DFT results

r2SCAN predicts that a Zn atom (neighbours O at 1.95, 1.96 and 1.99 Å; H at 1.67 Å; nearest metal Zn at 2.79 Å; 1.67 Å from the defect) at interstitial H (charge -1; as H on metal; nearest metals Zn at 1.7 Å, Zn at 1.8 Å, Zn at 2.2 Å, Zn at 2.7 Å and Zn at 2.9 Å) in non-crystalline In–Ga–Zn oxide with [In]:[Ga]:[Zn] = 1:1:4 (remark: such values missed their lab check; a learned potential made the glass; usually not the lowest form at this charge) has a ⁶⁷Zn NMR quadrupolar coupling parameter C_Q of 16.6 MHz and a quadrupolar asymmetry of 0.49.
r2SCAN predicts that the Σ3 (112)[1-10] symmetric tilt CSL boundary in CsCl-type RuAl with Ru substituted by Cl (substituting on the most open Ru site, one solute atom per 0.87 nm²) (remark: not checked against measurements; the host has moments that may be an artifact) has a segregation energy relative to a substitutional site in bulk RuAl (negative = favorable segregation) of -0.69 eV.
transition-state theory on RPBE with PBEsol's prefactor gives a single Al adatom at an A step (with a square microfacet) of Pt(111) (remark: the same calculation in r2SCAN+rVV10 missed its lab check on barriers) a Γ_hop per path for step descent at 25 °C of 140000 s⁻¹, a Γ_hop per path for step descent at 100 °C of 4.6e+06 s⁻¹, a Γ_hop per path for step descent at 250 °C of 2.5e+08 s⁻¹ and a Γ_hop per path for step descent at 400 °C of 2.3e+09 s⁻¹.
r2SCAN+rVV10//rev-vdW-DF2 gives SiF4* dissociation to SiF3* + F* on Si/Mo(321) with 16.2 Si atoms/nm² (1.11 nm² cell) (remark: the same calculation in rev-vdW-DF2 missed its lab check on clean surfaces' barriers; the surface itself rearranges) an activation energy of the reverse reaction from the separately adsorbed products of 1.31 eV.
r2SCAN gives an O atom (bonded to 1 In, 1 Ga and 1 Zn; to 2 In, 1 Ga and 1 Zn without the defect; 2.35 Å from the defect) at an O vacancy holding one H (charge +1; as H on metal; the missing O was bonded to 1 In, 1 Ga and 2 Zn; nearest metals Zn at 1.7 Å, Zn at 1.9 Å, Ga at 2.2 Å, In at 2.5 Å and Zn at 3.1 Å) in underdense amorphous InGaZnO4 of density 4.75 g/cm³ (remark: not checked against measurements; a learned potential made the glass; without the cell's charged background, about 0.2 eV higher per unit of positive charge; with the core hole its sign may differ) an initial-state O 1s core-level binding energy shift relative to the O average in the defect-free film of -0.03 eV and an initial-state chemical shift of the O 1s XPS binding energy from the same atom's defect-free value of 0.04 eV.
r2SCAN predicts that an O atom (bonded to 2 In and 1 Ga; 3.16 Å from the defect) at interstitial H (charge -1; as a hydroxyl; nearest metals Ga at 2.4 Å, In at 2.6 Å, In at 2.7 Å, Zn at 3.3 Å and In at 3.6 Å) in non-crystalline In–Ga–Zn oxide with [In]:[Ga]:[Zn] = 3:1:2 (remark: not checked against measurements; a learned potential made the glass; it may ionize in a larger cell; metals trap two of the electrons, and in HSE06 such forms are almost never as stable as charge +1; without the cell's charged background, about 0.2 eV higher per unit of positive charge; with the core hole its sign may differ) has an initial-state O 1s core-level binding energy shift relative to the O average in the defect-free film of 0.16 eV and an initial-state chemical shift of the O 1s XPS binding energy from the same atom's defect-free value of -0.05 eV.
r2SCAN+rVV10 gives a free-standing (112)-oriented anatase TiO2 film (I41/amd, 6 cation layers thick) (at -2% biaxial strain, bare) (remark: this method missed its lab check) a Δd_1,2/d_bulk (cation layers counted from the surface, average of both surfaces) of -2.0 %, a Δd_2,3/d_bulk (cation layers counted from the surface, average of both surfaces) of -0.4 % and a Δd_3,4/d_bulk (cation layers counted from the surface, average of both surfaces) of -0.6 %.
HSE06 on r2SCAN+rVV10 geometries predicts that Si:HfO2 in the antipolar Pbca phase, 6.25 cation% Si (clamped to the polar phase's (111) plane at +1% biaxial strain, in its own lowest orientation, one quasi-random Hf30Si2O64 cell) (remark: not checked against measurements) has a computed bandgap energy (counting any defect levels) of 5.55 eV.
HSE06 ΔSCF on r2SCAN+rVV10 geometries predicts that a surface Hf atom (bonded to 6 O, and to O of the adsorbate; 2.0 Å below the adsorbate-free surface's top heavy atom) beside intact adsorbed acetone on hydroxylated (-111) surface of monoclinic HfO2 with 2.3 terminal and 2.3 bridging OH groups per nm² (coverage 0.76 per nm²) (remark: its lab check passed, but had no case like this; its calibration, in a metal, may not carry over; a bond of the surface opens; less sure for a transition metal in a compound) has a Hf 4f7/2 BE (vs. E_vac of the adsorbate-free surface, one-point calibration to experiment) of 21.29 eV.
harmonic transition-state theory on RPBE//rev-vdW-DF2 predicts that CF2O* → CF2* + O* on Ru(0001) has a log₁₀ of the forward rate constant k_f (s⁻¹) at 200 °C of 5.8, a log₁₀ of the forward rate constant k_f (s⁻¹) at 300 °C of 7.1, a log₁₀ of the forward rate constant k_f (s⁻¹) at 400 °C of 8.0, a base-10 logarithm of the per-site reverse rate constant in s⁻¹ at 300 °C and unit coverages of 2.8 and a log10 of the reactive sticking coefficient at 300 °C of -10.3.
r2SCAN-D4//ωB97X-D3(BJ) predicts that the reaction BCl3(PH3)(g) → BCl2(PH3)(g) + Cl(g) (remark: not checked against measurements) has a ΔE_diss(0 K) of 4.25 eV.
ωB97M-V/C-PCM//B3LYP-D4 gives Si-Si bond oxidation by H2O2 in water (silicon cluster model Si(OH)F2-SiH3) (3 further explicit waters, etchant at 1 mol/L, multistep oxidation) (remark: this method missed its lab check) a Gibbs free energy barrier at 25 °C (largest rise from the reactants or any preceding minimum) of 83.2 kJ/mol and a log10 of the pseudo-first-order Eyring rate constant per bond in s⁻¹ at 25 °C and 1 mol/L etchant of -1.8.
r2SCAN on HSE06 geometries predicts that a germanium–silicon divacancy (V_Ge–V_Si) in zincblende Si0.5Ge0.5 (an ordered alloy, charge -2, spin 1, about Cs symmetry, nucleus: Si with 4 Ge at 2.40 to 2.42 Å, 8.06 Å from the atom with the most spin, mean of 2 alike) (remark: the isotropic part lacks core polarization) has a ²⁹Si a_iso of -7.75 MHz and a ²⁹Si anisotropic hyperfine parameter b (with A∥ = a + 2b) of -1.10 MHz.
r2SCAN+rVV10 predicts that a surface Si atom (bonded to O and 3 N; 1.3 Å below the surface's top heavy atom; one of 9 alike) of β-Si3N4(0001) slab terminated by 6.0 OH and 6.0 NH per square nanometer of surface (remark: the surface is metastable, as it has a lower form) has a r(Si-O) of 1.63 Å, a Si-N bond length (min) of 1.72 Å and a largest bond length d(Si–N) of 1.74 Å.
r2SCAN+rVV10 predicts that monoclinic Hf0.5Zr0.5O2, space group P21/c, doped with erbium (6.25% of cation sites) and containing 1.56% compensating oxygen vacancies (clamped to the polar phase's (001) plane at 0% biaxial strain, in its own lowest orientation, one quasi-random Hf15Zr15Er2O63 cell) has an effective coordination of O atoms of 3.4 and an average first-shell bond length of O of 2.134 Å.
LC-ωPBE-D3(BJ)/SMD//B3LYP-D4 with no outer waters gives the aqueous conversion of [MoO3(H2SiO4)]²⁻ (tetrahedral, singlet, ligand bound by 1 O, protonated at O ×2) to [MoO3(H3SiO4)(OH)]²⁻ (trigonal bipyramidal, singlet, ligand bound by 1 O, protonated at O ×3) (balanced by liquid water; ligand, in any protonation state: silicate) (remark: not checked against measurements) a change in standard Gibbs free energy at 25 °C of 14.8 kJ/mol.
HSE06 predicts that interstitial Cl in rutile MgF2 in P42/mnm has a closest chlorine–fluorine distance, charge state +1 of 1.77 Å and a closest chlorine–magnesium distance, charge state -1 of 2.30 Å.
PBEsol (partly with r2SCAN force constants) + T-matrix and Boltzmann transport predicts that Pb on Al's site in wurtzite AlN in P63mc (charge -1, no free-carrier scattering, 1e20 defects/cm³, averaged over directions) (remark: the same calculation in r2SCAN missed its lab check on dopants that give free carriers; the defect's scattering is probably a little low) has a 200 K lattice thermal conductivity of 98.9 W m⁻¹ K⁻¹, a 400 K lattice thermal conductivity of 73.2 W m⁻¹ K⁻¹ and a 600 K lattice thermal conductivity of 56.8 W m⁻¹ K⁻¹.
HSE06 ΔSCF on r2SCAN geometries gives a Zn atom (with a share of the trapped electrons; neighbours O at 1.97, 2.01 and 2.03 Å; nearest metal In at 2.56 Å; 4.76 Å from the defect) at interstitial H (charge -1; as a hydroxyl; nearest metals In at 2.2 Å, Zn at 2.4 Å, Zn at 2.5 Å, In at 2.5 Å and In at 2.9 Å) in non-crystalline In–Ga–Zn oxide with [In]:[Ga]:[Zn] = 5:1:6 (remark: not checked against measurements; a learned potential made the glass; metals trap two of the electrons, and in HSE06 such forms are almost never as stable as charge +1; includes a lasting rearrangement of the glass; without the cell's charged background, about 0.2 eV higher per unit of positive charge) a zinc 2p core-level binding energy minus its mean value in the film without defects of 0.07 eV.
B3LYP-D4/C-PCM with 12 explicit outer waters predicts that the aqueous [In(C2H3N3)(OH)(H2O)4]²⁺ ion (octahedral, singlet, ligand bound by 1 ring N, protonated at ring N; ligand, in any protonation state: 1,2,4-triazole) has an average In–N bond distance to the ligand ring of 2.235 Å, an average indium–hydroxide bond distance of 2.093 Å, an average In–OH₂ bond length of 2.240 Å, a number of H-bonds donated to outer-shell waters of 9 and a no. of H-bonds accepted from outer H₂O of 3.
r2SCAN+rVV10//rev-vdW-DF2 gives the surface reaction CH3NCHC(CH2)OH* → CH3NCHC(CH2)O* + H* on the Ni-terminated δ-Ni2Si(100) surface (axes b < a < c) (remark: not checked against measurements) a ΔE_rxn (species adsorbed separately) of -0.39 eV.
RPBE//rev-vdW-DF2 gives CHC-covered Rh(211) (1.07 nm² cell) (remark: the surface itself rearranges) an E_form per adsorbate (mean, 8.4 nm⁻², reference states CH4(g), H2(g)) of 3.26 eV, an E_form per adsorbate (mean, 9.4 nm⁻², reference states CH4(g), H2(g)) of 3.40 eV and an E_form per adsorbate (mean, 11.2 nm⁻², reference states CH4(g), H2(g)) of 3.73 eV.
RPBE//r2SCAN+rVV10 predicts that the reaction SiHCl(g) → SiHCl* (addition to dangling bonds; the Si atom bridges the two sites) at two bonded surface atoms (bare Si and bare C) on otherwise hydrogen-covered 4H-SiC(11-20) (1.07 nm² cell) (remark: not checked against measurements) has a reaction energy from separated reactants to product of -2.02 eV.
r2SCAN gives slip by 1/2[110] on (001) in CdTe in F-43m (between atomic planes 1.64 Å apart) a Burgers vector magnitude of the slip of 4.637 Å.
ωB97M-V//ωB97X-D3(BJ) predicts that the gas-phase dissociative electron attachment e⁻ + SiMe2(vinyl) → SiMe2⁻ + C2H3 (remark: not checked against measurements) has a 0 K thermochemical threshold energy of 2.67 eV.
PBE0-D3(BJ)//ωB97X-D3(BJ) gives the gas-phase proton-transfer reaction InCl3 + HI → InCl2I + HCl an enthalpy change of the reaction at 298 K of -33.4 kJ/mol.
r2SCAN+rVV10 gives the band of the free N-H stretch of weakly hydrogen-bonded NH2 bonded to Hf and Si (one mode per cell) at the reacting site after the step N-H* + Hf(NEtMe)4 → N-Hf(NEtMe)3* + HNEtMe on alpha-cristobalite SiO2 (101) surface carrying 4.9 × 10¹⁴ NH2/cm² (1.6 nm² cell) (remark: such values missed their lab check in r2SCAN+rVV10; one of several forms of this termination; the product may have lower forms) a harmonic vibrational wavenumber ν̃ of 3447 cm^-1 and a harmonic wavenumber ν̃ of the deuterated analogue (D instead of H) of 2527 cm^-1.
r2SCAN+rVV10 gives the band of the bend of GeH bonded to two Si (mixed with the bend of H bonded to Ge and Si; the higher in wavenumber of 2 such; one mode per cell) at the reacting site after the step Cl* + H* → HCl(g) (with both atoms from the first of two neighbouring top atoms that aren't dimerised (SiH-Cl and GeH-H); each site atom also has an outer H) on Si(001)-2×1 with adsorbed H on all spectator sites (2.4 nm² cell) (remark: not checked against measurements; this method's intensities are noisy on Si and Ge, and weak ones by twofold or more; the product may have lower forms) an IR intensity per cell from the dynamic dipole normal to the surface of 0.1 km/mol.
r2SCAN predicts that an O atom (bonded to 4 In; 2.59 Å from the defect) at interstitial H (charge -1; as a hydroxyl; nearest metals In at 2.5 Å, Zn at 2.7 Å, In at 2.7 Å, In at 2.8 Å and In at 3.1 Å) in non-crystalline In–Ga–Zn oxide with [In]:[Ga]:[Zn] = 3:1:1 (remark: not checked against measurements; a learned potential made the glass; it may ionize in a larger cell; metals trap two of the electrons, and in HSE06 such forms are almost never as stable as charge +1; includes a lasting rearrangement of the glass; without the cell's charged background, about 0.2 eV higher per unit of positive charge; with the core hole its sign may differ) has an initial-state O 1s core-level binding energy shift relative to the O average in the defect-free film of -0.02 eV and an initial-state chemical shift of the O 1s XPS binding energy from the same atom's defect-free value of -0.11 eV.
rev-vdW-DF2 predicts that an adatom of Se on free-standing monolayer InSe (remark: the same atoms are lower as another defect; not checked against measurements) has a binding energy of the free neutral atom to the sheet (positive if bound) of 1.58 eV.
r2SCAN+rVV10 gives hydroxylated bixbyite In2O3(111) with a bridging OH coverage of 3.4 per nm², in which 1.1 OH per nm² have been replaced by F (1.78 nm² cell) a shift of the vacuum level from the unmodified surface, relative to the potential deep in the slab of 0.51 eV.
r2SCAN predicts that an O atom (bonded to 2 Ga and 1 Zn; 3.16 Å from the defect) at an O vacancy (charge +2; the missing O was bonded to 3 Ga; nearest metals Ga at 2.0 Å, Ga at 2.2 Å, Ga at 2.4 Å, Zn at 3.1 Å and Ga at 3.1 Å) in amorphous gallium-zinc oxide (2:1 Ga:Zn) (remark: not checked against measurements; a learned potential made the glass; without the cell's charged background, about 0.2 eV higher per unit of positive charge; with the core hole its sign may differ) has an initial-state O 1s core-level binding energy shift relative to the O average in the defect-free film of 0.35 eV and an initial-state chemical shift of the O 1s XPS binding energy from the same atom's defect-free value of 0.35 eV.